DFT results

LAK with a full core hole on r2SCAN geometries gives an O atom (neighbours Ga at 1.91 Å (which has 3 O), Ga at 1.98 Å (5 O), Zn at 2.03 Å (4 O), In at 2.29 Å (6 O); 2.97 Å from the defect) at an O vacancy (charge 0; the missing O was bonded to 1 In, 1 Ga and 1 Zn; nearest metals Ga at 1.6 Å, In at 1.6 Å, Zn at 2.0 Å, In at 3.3 Å and Zn at 3.4 Å) in amorphous oxide with a metal composition of In:Ga:Zn = 2:1:2 (remark: such values missed their lab check; a learned potential made the glass) a shift of the onset of the O K-edge absorption (relative to the same atom without the defect) of -0.82 eV and a shift of the centroid of the O K-edge absorption (relative to the same atom without the defect) of 0.08 eV. LAK with a full core hole on r2SCAN geometries predicts that an O atom (neighbours Ga at 2.08 Å (which has 4 O), In at 2.09 Å (5 O), In at 2.14 Å (5 O), In at 2.50 Å (6 O); 2.47 Å from the defect) at an O vacancy (charge +2; the missing O was bonded to 1 In, 1 Ga and 1 Zn; nearest metals Ga at 2.2 Å, In at 2.5 Å, Zn at 2.6 Å, In at 3.1 Å and Ga at 3.5 Å) in amorphous oxide with a metal composition of In:Ga:Zn = 3:2:1 (remark: such values missed their lab check; a learned potential made the glass) has a shift of the onset of the O K-edge absorption (relative to the same atom without the defect) of -0.02 eV and a shift of the centroid of the O K-edge absorption (relative to the same atom without the defect) of -0.04 eV. r2SCAN with a full core hole predicts that an O atom (of a hydroxyl; neighbours Zn at 1.95 Å (which has 4 O), Zn at 2.07 Å (4 O), Zn at 2.17 Å (4 O); H at 1.011 Å; 1.01 Å from the defect) at interstitial H (charge +1; as a hydroxyl; nearest metals Zn at 2.3 Å, Zn at 2.4 Å, Zn at 2.8 Å, Zn at 2.8 Å and Zn at 2.8 Å) in In-Zn-O in the amorphous phase (In:Zn at. ratio 1:5) (remark: such values missed their lab check; a learned potential made the glass) has a shift of the onset of the O K-edge absorption (relative to the same atom without the defect) of 1.64 eV and a shift of the centroid of the O K-edge absorption (relative to the same atom without the defect) of 1.21 eV. r2SCAN with half a core hole predicts that an O atom (neighbours Ga at 1.87 Å (which has 4 O), Ga at 1.88 Å (4 O), Ga at 1.92 Å (4 O); 2.9 Å from the defect) at an O vacancy (charge 0; the missing O was bonded to 1 In and 2 Ga; nearest metals Ga at 1.6 Å, In at 1.7 Å, Ga at 2.8 Å, Ga at 3.2 Å and Ga at 3.6 Å) in amorphous oxide with a metal composition of In:Ga:Zn = 2:3:1 (remark: such values missed their lab check; a learned potential made the glass; includes a lasting rearrangement of the glass) has a shift of the onset of the O K-edge absorption (relative to the same atom without the defect) of 0.38 eV and a shift of the centroid of the O K-edge absorption (relative to the same atom without the defect) of 0.20 eV. r2SCAN with half a core hole gives an O atom (neighbours In at 2.11 Å (which has 6 O), In at 2.13 Å (6 O), In at 2.20 Å (5 O), In at 2.35 Å (6 O); 2.3 Å from the defect) at an O vacancy (charge +2; the missing O was bonded to 4 In; nearest metals In at 2.1 Å, In at 2.3 Å, In at 2.6 Å, In at 2.7 Å and In at 3.3 Å) in In2O3 in the amorphous state (remark: such values missed their lab check; a learned potential made the glass) a shift of the onset of the O K-edge absorption (relative to the same atom without the defect) of 0.07 eV and a shift of the centroid of the O K-edge absorption (relative to the same atom without the defect) of 0.22 eV. r2SCAN with half a core hole gives an O atom (neighbours Ga at 1.95 Å (which has 4 O), Zn at 2.07 Å (3 O), Zn at 2.09 Å (5 O), In at 2.11 Å (4 O); 2.42 Å from the defect) at an O vacancy (charge 0; the missing O was bonded to 1 In, 1 Ga and 1 Zn; nearest metals Ga at 1.6 Å, Zn at 1.8 Å, In at 2.5 Å, Zn at 3.2 Å and Ga at 3.3 Å) in amorphous oxide with a metal composition of In:Ga:Zn = 1:2:1 (remark: such values missed their lab check; a learned potential made the glass) a shift of the onset of the O K-edge absorption (relative to the same atom without the defect) of -1.21 eV and a shift of the centroid of the O K-edge absorption (relative to the same atom without the defect) of -0.53 eV. r2SCAN with half a core hole gives an O atom (neighbours Ga at 1.80 Å (which has 5 O), Zn at 2.00 Å (5 O), In at 2.12 Å (5 O); 3.04 Å from the defect) at an O vacancy (charge +2; the missing O was bonded to 2 Ga and 1 Zn; nearest metals Ga at 1.9 Å, Zn at 2.1 Å, Ga at 2.6 Å, Ga at 3.2 Å and Zn at 3.3 Å) in amorphous In-Ga-Zn oxide (In:Ga:Zn = 1:3:2) (remark: such values missed their lab check; a learned potential made the glass) a shift of the onset of the O K-edge absorption (relative to the same atom without the defect) of -0.94 eV and a shift of the centroid of the O K-edge absorption (relative to the same atom without the defect) of -0.06 eV. r2SCAN with half a core hole predicts that an O atom (of a hydroxyl; neighbours Zn at 2.08 Å (which has 4 O), Zn at 2.08 Å (5 O), In at 2.18 Å (5 O); H at 0.988 Å; 0.99 Å from the defect) at interstitial H (charge +1; as a hydroxyl; nearest metals Zn at 2.5 Å, Zn at 2.6 Å, Ga at 2.7 Å, In at 2.7 Å and In at 2.9 Å) in amorphous oxide with a metal composition of In:Ga:Zn = 2:2:1 (remark: such values missed their lab check; a learned potential made the glass) has a shift of the onset of the O K-edge absorption (relative to the same atom without the defect) of 2.47 eV and a shift of the centroid of the O K-edge absorption (relative to the same atom without the defect) of 1.54 eV.